{"compound": "InPd2BaGe", "space_group": "#129", "system": "(100) surface plane, 6.7 Å slab", "method": "r²SCAN", "electronic DOS in a window of about ±0.2 eV centered on the Fermi energy [states/eV per atom]": 0.536}
{"compound": "In6PAs5", "space_group": "#146", "system": "neutral antisite As on the In sublattice (As_In) (site 4 of 4), supercell size: 48 atoms, reference: pure elements", "method": "r2SCAN+D4", "remark": "doubtful: it includes the strain energy of another functional's geometry", "formation energy E_f [eV]": 2.03}